DFT results

With HSE06 on r2SCAN geometries, we obtain for a Zn atom (neighbours O at 1.92, 1.92, 1.99 and 2.08 Å; nearest metal Ga at 3.04 Å; 3.24 Å from the defect) at interstitial H (charge 0; as H on metal; nearest metals Zn at 1.6 Å, In at 2.1 Å, Zn at 3.2 Å, In at 3.5 Å and Ga at 3.6 Å) in amorphous InGaZnO4 with a low mass density of 4.75 g cm⁻³ (remark: a learned potential made the glass; the structure isn't a minimum in HSE06; this form is never the stable one in HSE06) an integrated s spin density within the atom's PAW sphere of -0.002 electrons, an on-site p spin magnetisation within the PAW radius of -0.002 electrons and a d-orbital spin population in the atom's PAW sphere of 0.008 electrons.
With LAK on r2SCAN geometries, we obtain for an H atom (neighbours Zn at 1.68 Å (which has 3 O), Zn at 1.85 Å (4 O); nearest O at 2.51 and 2.54 Å) with the most spin in its sphere at interstitial H (charge 0; as H on metal; nearest metals Zn at 1.7 Å, Zn at 1.9 Å, Ga at 2.9 Å, Zn at 3.6 Å and Ga at 3.7 Å) in amorphous gallium zinc oxide with an atomic Ga:Zn ratio of 1:2 (remark: a learned potential made the glass; the structure isn't a minimum in HSE06; this form is never the stable one in HSE06) an integrated s spin density within the atom's PAW sphere of 0.165 electrons.
Calculations on an H atom (neighbours Ga at 1.61 Å (which has 4 O), In at 2.11 Å (3 O); nearest O at 2.44 and 2.56 Å) at an O vacancy holding one H (charge 0; as H on metal; the missing O was bonded to 1 In and 3 Ga; nearest metals Ga at 2.1 Å, In at 2.1 Å, Ga at 2.3 Å, Ga at 2.4 Å and Ga at 3.3 Å) in amorphous In-Ga oxide (In:Ga = 1:2) with r²SCAN (remark: a learned potential made the glass; this form is never the stable one in HSE06) yield an integrated s spin density within the atom's PAW sphere of 0.017 electrons.
Calculations on a Ga atom (neighbours O at 1.89, 1.90, 1.91, 1.95 and 1.99 Å; nearest metal Ga at 2.85 Å; 4.05 Å from the defect) at an O vacancy (charge +1; the missing O was bonded to 3 Ga; nearest metals Ga at 1.7 Å, Ga at 1.7 Å, Ga at 2.5 Å, Ga at 3.1 Å and Ga at 3.1 Å) in a-Ga2O3 with r²SCAN (remark: a learned potential made the glass; this form is never the stable one in HSE06) yield an integrated s spin density within the atom's PAW sphere of 0.003 electrons, an on-site p spin magnetisation within the PAW radius of 0.002 electrons and a d-orbital spin population in the atom's PAW sphere of 0.001 electrons.
With r²SCAN, we obtain for an O atom (neighbours Zn at 1.90 Å (which has 4 O), Zn at 1.94 Å (4 O), Zn at 1.99 Å (4 O), Zn at 2.27 Å (4 O); 2.21 Å from the defect) at an O vacancy (charge +1; the missing O was bonded to 1 Ga and 3 Zn; nearest metals Zn at 1.7 Å, Zn at 2.0 Å, Zn at 2.6 Å, Ga at 2.7 Å and Ga at 3.4 Å) in a-InGaZnO (In:Ga:Zn = 1:3:6) (remark: a learned potential made the glass; this form is never the stable one in HSE06) an integrated s spin density within the atom's PAW sphere of 0.008 electrons and an on-site p spin magnetisation within the PAW radius of 0.039 electrons.
Calculations on a Ga atom (neighbours O at 1.84, 1.85 and 1.85 Å; nearest metal Zn at 3.13 Å; 1.65 Å from the defect) with the most spin in its sphere at an O vacancy (charge +1; the missing O was bonded to 2 Ga and 1 Zn; nearest metals Ga at 1.6 Å, Ga at 1.9 Å, Zn at 2.2 Å, Zn at 3.0 Å and Zn at 3.4 Å) in amorphous gallium zinc oxide with an atomic Ga:Zn ratio of 1:5 with HSE06 on r2SCAN geometries (remark: a learned potential made the glass; the structure isn't a minimum in HSE06; this form is never the stable one in HSE06) yield an integrated s spin density within the atom's PAW sphere of 0.059 electrons, an on-site p spin magnetisation within the PAW radius of 0.091 electrons and a d-orbital spin population in the atom's PAW sphere of 0.013 electrons.
Calculations on a Ga atom (neighbours O at 1.79, 1.81 and 1.82 Å; nearest metal In at 2.85 Å; 1.85 Å from the defect) with the most spin in its sphere at an O vacancy (charge +1; the missing O was bonded to 1 In and 2 Ga; nearest metals Ga at 1.8 Å, In at 2.3 Å, Ga at 3.0 Å, Zn at 3.1 Å and Ga at 3.4 Å) in a-InGaZnO (In:Ga:Zn = 1:1:2) with LAK on r2SCAN geometries (remark: a learned potential made the glass; it may ionize in a larger cell; this form is never the stable one in HSE06) yield an integrated s spin density within the atom's PAW sphere of 0.058 electrons, an on-site p spin magnetisation within the PAW radius of 0.067 electrons and a d-orbital spin population in the atom's PAW sphere of 0.011 electrons.
With HSE06 on r2SCAN geometries, we obtain for an O atom (neighbours Zn at 2.12 Å (which has 5 O), In at 2.13 Å (4 O), In at 2.15 Å (4 O); 2.11 Å from the defect) at an O vacancy (charge +1; the missing O was bonded to 2 In and 2 Zn; nearest metals Zn at 2.0 Å, In at 2.0 Å, In at 2.1 Å, Zn at 2.2 Å and Zn at 3.1 Å) in a-InGaZnO (In:Ga:Zn = 5:1:6) (remark: a learned potential made the glass; it may ionize in a larger cell; this form is never the stable one in HSE06) an integrated s spin density within the atom's PAW sphere of 0.007 electrons and an on-site p spin magnetisation within the PAW radius of 0.071 electrons.
With LAK on r2SCAN geometries, we obtain for an In atom (neighbours O at 2.20, 2.22, 2.26, 2.28, 2.29, 2.30 and 2.50 Å; nearest metal In at 3.10 Å; 4.39 Å from the defect) at an O vacancy (charge +1; the missing O was bonded to 3 In; nearest metals In at 2.0 Å, In at 2.1 Å, In at 2.3 Å, In at 3.3 Å and Ga at 3.6 Å) in amorphous In-Ga-Zn oxide (In:Ga:Zn = 3:1:1) (remark: a learned potential made the glass; it may ionize in a larger cell; this form is never the stable one in HSE06) an integrated s spin density within the atom's PAW sphere of 0.005 electrons, an on-site p spin magnetisation within the PAW radius of 0.000 electrons and a d-orbital spin population in the atom's PAW sphere of 0.000 electrons.
With LAK on r2SCAN geometries, we obtain for an In atom (neighbours O at 2.15, 2.17, 2.18, 2.20, 2.22 and 2.25 Å; nearest metal Zn at 2.98 Å; 4.58 Å from the defect) at interstitial H (charge 0; as H on metal; nearest metals Zn at 1.8 Å, Ga at 2.6 Å, Zn at 2.8 Å, In at 2.8 Å and In at 3.1 Å) in amorphous In-Ga-Zn oxide (In:Ga:Zn = 4:2:3) (remark: a learned potential made the glass; the structure isn't a minimum in HSE06; this form is never the stable one in HSE06) an integrated s spin density within the atom's PAW sphere of 0.002 electrons, an on-site p spin magnetisation within the PAW radius of 0.004 electrons and a d-orbital spin population in the atom's PAW sphere of 0.002 electrons.
With HSE06 on r2SCAN geometries, we obtain for an O atom (neighbours Ga at 1.80 Å (which has 4 O), Ga at 1.86 Å (4 O), Zn at 2.00 Å (4 O); 2.24 Å from the defect) at an O vacancy (charge +1; the missing O was bonded to 1 Ga and 2 Zn; nearest metals Zn at 1.6 Å, Zn at 2.0 Å, Ga at 2.8 Å, Ga at 3.2 Å and Ga at 3.4 Å) in amorphous gallium zinc oxide with an atomic Ga:Zn ratio of 1:1 (remark: a learned potential made the glass; this form is never the stable one in HSE06) an integrated s spin density within the atom's PAW sphere of 0.006 electrons and an on-site p spin magnetisation within the PAW radius of 0.032 electrons.
Calculations on an In atom (neighbours O at 2.13, 2.13, 2.17, 2.21 and 2.23 Å; H at 1.87 Å; nearest metal Ga at 3.12 Å; 1.87 Å from the defect) at interstitial H (charge 0; as H on metal; nearest metals Zn at 1.7 Å, In at 1.9 Å, In at 2.8 Å, Zn at 2.9 Å and Zn at 3.0 Å) in a-InGaZnO (In:Ga:Zn = 3:1:2) with LAK on r2SCAN geometries (remark: a learned potential made the glass; the structure isn't a minimum in HSE06; this form is never the stable one in HSE06) yield an integrated s spin density within the atom's PAW sphere of 0.000 electrons, an on-site p spin magnetisation within the PAW radius of 0.009 electrons and a d-orbital spin population in the atom's PAW sphere of 0.015 electrons.
With LAK on r2SCAN geometries, we obtain for an O atom (neighbours Ga at 1.84 Å (which has 4 O), Ga at 1.84 Å (3 O), Zn at 2.24 Å (6 O); 3.64 Å from the defect) at an O vacancy (charge +1; the missing O was bonded to 2 Ga and 1 Zn; nearest metals Zn at 1.9 Å, Ga at 2.1 Å, Ga at 2.3 Å, Ga at 3.5 Å and Zn at 3.8 Å) in amorphous gallium zinc oxide with an atomic Ga:Zn ratio of 2:1 (remark: a learned potential made the glass; this form is never the stable one in HSE06) an integrated s spin density within the atom's PAW sphere of 0.003 electrons and an on-site p spin magnetisation within the PAW radius of 0.059 electrons.
Calculations on an O atom (neighbours Ga at 1.86 Å (which has 5 O), Zn at 1.89 Å (3 O), Zn at 1.99 Å (4 O), Zn at 2.40 Å (4 O); 2.38 Å from the defect) at an O vacancy holding two H (charge +1; as two H on metals; the missing O was bonded to 2 Ga and 2 Zn; nearest metals Ga at 2.0 Å, Zn at 2.0 Å, Zn at 2.3 Å, Ga at 2.4 Å and Ga at 3.3 Å) in amorphous gallium zinc oxide with an atomic Ga:Zn ratio of 5:1 with LAK on r2SCAN geometries (remark: a learned potential made the glass; this form is never the stable one in HSE06) yield an integrated s spin density within the atom's PAW sphere of 0.005 electrons and an on-site p spin magnetisation within the PAW radius of 0.176 electrons.
Calculations on an In atom (neighbours O at 2.05, 2.06, 2.10, 2.22 and 2.42 Å; nearest metal Zn at 2.92 Å; 4.22 Å from the defect) at interstitial H (charge 0; as H on metal; nearest metals Zn at 1.7 Å, Zn at 1.7 Å, Zn at 2.4 Å, Zn at 2.5 Å and Zn at 2.9 Å) in amorphous In-Zn oxide (In:Zn = 1:5) with LAK on r2SCAN geometries (remark: a learned potential made the glass; the structure isn't a minimum in HSE06; this form is never the stable one in HSE06) yield an integrated s spin density within the atom's PAW sphere of -0.001 electrons, an on-site p spin magnetisation within the PAW radius of 0.000 electrons and a d-orbital spin population in the atom's PAW sphere of 0.001 electrons.
Calculations on an O atom (neighbours Ga at 1.86 Å (which has 3 O), Zn at 1.96 Å (4 O), In at 2.17 Å (6 O); 3.42 Å from the defect) at an O vacancy holding one H (charge 0; as H on metal; the missing O was bonded to 2 In and 1 Ga; nearest metals Zn at 1.7 Å, Ga at 1.9 Å, In at 2.4 Å, In at 2.5 Å and In at 3.8 Å) in a-InGaZnO (In:Ga:Zn = 1:2:1) with r²SCAN (remark: a learned potential made the glass; it may ionize in a larger cell; this form is never the stable one in HSE06) yield an integrated s spin density within the atom's PAW sphere of 0.009 electrons and an on-site p spin magnetisation within the PAW radius of 0.055 electrons.
Calculations on a Zn atom (neighbours O at 1.91, 1.97, 1.97 and 2.06 Å; H at 1.80 Å; nearest metal Ga at 2.93 Å; 1.8 Å from the defect) at interstitial H (charge 0; as H on metal; nearest metals Zn at 1.8 Å, Zn at 1.9 Å, In at 2.0 Å, Zn at 2.4 Å and Ga at 3.2 Å) in a-InGaZnO (In:Ga:Zn = 2:1:1) with r²SCAN (remark: a learned potential made the glass; this form is never the stable one in HSE06) yield an integrated s spin density within the atom's PAW sphere of -0.006 electrons, an on-site p spin magnetisation within the PAW radius of -0.007 electrons and a d-orbital spin population in the atom's PAW sphere of 0.066 electrons.
Calculations on an O atom (neighbours Ga at 1.90 Å (which has 3 O), Ga at 1.93 Å (4 O), Zn at 2.11 Å (4 O), Ga at 2.21 Å (5 O); 2.8 Å from the defect) at an O vacancy (charge +1; the missing O was bonded to 1 Ga and 3 Zn; nearest metals Zn at 1.4 Å, Ga at 1.6 Å, Ga at 3.2 Å, Zn at 3.2 Å and Ga at 3.6 Å) in amorphous In-Ga-Zn oxide (In:Ga:Zn = 1:3:2) with HSE06 on r2SCAN geometries (remark: a learned potential made the glass; this form is never the stable one in HSE06) yield an integrated s spin density within the atom's PAW sphere of 0.004 electrons and an on-site p spin magnetisation within the PAW radius of 0.048 electrons.
With HSE06 on r2SCAN geometries, we obtain for a Ga atom (neighbours O at 1.90, 1.93, 1.93, 1.98 and 2.02 Å; nearest metal Ga at 2.97 Å; 3.43 Å from the defect) at interstitial H (charge 0; as H on metal; nearest metals Zn at 2.0 Å, Ga at 2.1 Å, Ga at 2.6 Å, Ga at 2.9 Å and Ga at 3.2 Å) in a-InGaZnO (In:Ga:Zn = 1:4:1) (remark: a learned potential made the glass; this form is never the stable one in HSE06) an integrated s spin density within the atom's PAW sphere of -0.001 electrons, an on-site p spin magnetisation within the PAW radius of -0.001 electrons and a d-orbital spin population in the atom's PAW sphere of 0.000 electrons.
Calculations on an O atom (neighbours Zn at 1.99 Å (which has 4 O), Zn at 2.06 Å (5 O), In at 2.12 Å (5 O), In at 2.18 Å (4 O); 3.13 Å from the defect) at an O vacancy (charge +1; the missing O was bonded to 1 In and 3 Zn; nearest metals In at 1.9 Å, Zn at 2.2 Å, Zn at 2.5 Å, Zn at 2.5 Å and In at 3.3 Å) in amorphous In-Zn oxide (In:Zn = 1:3) with LAK on r2SCAN geometries (remark: a learned potential made the glass; it may ionize in a larger cell; this form is never the stable one in HSE06) yield an integrated s spin density within the atom's PAW sphere of 0.009 electrons and an on-site p spin magnetisation within the PAW radius of 0.048 electrons.
With HSE06 on r2SCAN geometries, we obtain for an O atom (neighbours Ga at 1.91 Å (which has 5 O), Zn at 1.92 Å (4 O), In at 2.06 Å (5 O); 2.33 Å from the defect) at interstitial H (charge 0; as H on metal; nearest metals Zn at 1.7 Å, Zn at 1.8 Å, In at 2.9 Å, In at 3.3 Å and In at 3.5 Å) in amorphous In-Ga-Zn oxide (In:Ga:Zn = 2:1:2) (remark: a learned potential made the glass; the structure isn't a minimum in HSE06; this form is never the stable one in HSE06) an integrated s spin density within the atom's PAW sphere of 0.007 electrons and an on-site p spin magnetisation within the PAW radius of 0.119 electrons.